Calculated properties

Compound	System	Method	Remark	Result
wurtzite ZnO alloyed with Mg at 50% of cation sites, where Mg-containing and Mg-free basal cation planes alternate	no external stress, supercell composition Zn24Mg24O48	r²SCAN+rVV10	not checked against measurements	electromechanical coupling factor kt² 17.0 %
aqueous-phase scission of the gallium–oxygen bond in Ga(OH)F(H2O)-OGa(OH)2(H2O) (a molecular model for Ga2O3) by HF	3 additional explicit water molecules, 1 M etchant, pathway in which the metal first binds the incoming group	LC-ωPBE-D3(BJ)/SMD//B3LYP-D4	this method missed its lab check; the change with temperature is unreliable; the metal has fewer neighbors than in many solids, so may react far more easily than its film; the metal may hold too few waters; ωB97M-V's barriers on metals are below measured ones; forms with a further bridge, which can be much lower, were left out	lg(k/s⁻¹) per bond from Eyring theory at 80 °C and c(etchant) = 1 mol/L 7.2
methyl-functionalized amorphous SiO2 (model of SiOCH) with 2.8 Si-CH3/nm² and 1.4 OH/nm²	reaction HCOOH → O2CH* + H* (by O-H scission, opening one of the surface's Si-O bonds), 1.45 nm² supercell, gas pressure 10 Pa	transition-state theory on HSE06-D3(BJ)//r²SCAN+rVV10	r2SCAN+rVV10 missed its lab check on sticking probabilities; one patch of a glass that a learned potential made; the product can fall back, so it assumes a further step that takes 1 s; the slab may have a lower form; with estimated vibrations	log10 of the net rate per site in s⁻¹ at 150 °C, ignoring competing reactions -17.8; log10 of the net rate per site in s⁻¹ at 250 °C, ignoring competing reactions -17.1; log10 of the net rate per site in s⁻¹ at 350 °C, ignoring competing reactions -16.7; log10 of the net rate per site in s⁻¹ at 450 °C, ignoring competing reactions -16.4
the aqueous cleavage of the Si-N bond of Si(NH2)3-N(SiH3)2 (a cluster model of silicon nitride) by HF with acetic acid	3 further explicit waters, etchant at 1 mol/L, its parts already together, associative path	r²SCAN-D4/SMD//B3LYP-D4	this method missed its lab check	free energy of the pre-reaction complex with respect to the isolated reactants at 25 °C -10.9 kJ/mol; G(TS1) − G(separated reactants) for Si–F formation at 25 °C 2.6 kJ/mol; free-energy difference at 25 °C (first intermediate, an adduct, minus separated reactants) -53.8 kJ/mol; G(INT2, adduct) − G(separated reactants) at 25 °C -66.6 kJ/mol; relative Gibbs energy of the third transition state (Si-O bond formation, 25 °C, separated reactants = 0) -40.8 kJ/mol; Gibbs energy ΔG at 25 °C of the third intermediate (an adduct) referenced to infinitely separated reactants -58.9 kJ/mol
amorphous In-Ga oxide (In:Ga = 2:1)	O atom (bonded to 3 In; 2.26 Å from the defect) at an O vacancy (charge +2; the missing O was bonded to 3 In and 1 Ga; nearest metals Ga at 2.1 Å, In at 2.2 Å, In at 2.6 Å, In at 2.6 Å and Ga at 3.3 Å)	LAK on r²SCAN geometries	such values missed their lab check; a learned potential made the glass	¹⁷O quadrupole coupling C_Q (eQV_zz/h) 5.50 MHz
aqueous-phase scission of the aluminum–antimony bond in Al(OH)2(H2O)-SbH2 (a molecular model for AlSb) by HCl	3 additional explicit water molecules, 1 M preassociated etchant, incoming ligand binds to the metal first	ωB97M-V/SMD//B3LYP-D4	this method missed its lab check; includes the metal's uptake of water; the metal may hold too few waters	ΔEel(separated reactants → reactant complex) -81.8 kJ/mol; ΔE_elec of TS1 (Al-Cl formation) vs. separated reactants -72.3 kJ/mol; ΔE_elec of Int1 (incoming non-aqua ligand coordinated to the metal, bond not yet cleaved) relative to infinitely separated reactants -82.2 kJ/mol; electronic energy of TS2 (Al-Sb bond cleavage) relative to the separated reactants -55.9 kJ/mol; electronic energy of the second intermediate relative to the separated reactants (with the bond broken and a new group other than water on the metal) -68.1 kJ/mol; ΔEel of the H-transfer transition state TS3 vs. separated reactants -54.8 kJ/mol
gaseous IrCl2I	-	ωB97X-D3(BJ)	-	μ 0.01 D
non-crystalline Si3N4 with 4.3 surface NH2 and 4.3 surface NH per square nanometer	reaction N-H* + Hf(MeCp)2Me2 → N-Hf(MeCp)2Me* + CH4 (Hf(MeCp)2Me2 = dimethylbis(methylcyclopentadienyl)hafnium) at a full inhibitor layer of acetic acid (bound by AcOH + NH2* → C2H3O2* + NH3; 4.3 per nm²), less one molecule per cell,, 1.16 nm² supercell, gas pressure 10 Pa	transition-state theory on HSE06-D3(BJ)//r²SCAN+rVV10	not checked against measurements; crowded by its periodic images; its edge-sharing tetrahedra may be unusually reactive; one patch of a glass that a learned potential made; the slab has a lower form; with estimated vibrations	log10 of the net rate per site in s⁻¹ at 150 °C, ignoring competing reactions -14.4; log10 of the net rate per site in s⁻¹ at 250 °C, ignoring competing reactions -12.1; log10 of the net rate per site in s⁻¹ at 350 °C, ignoring competing reactions -10.6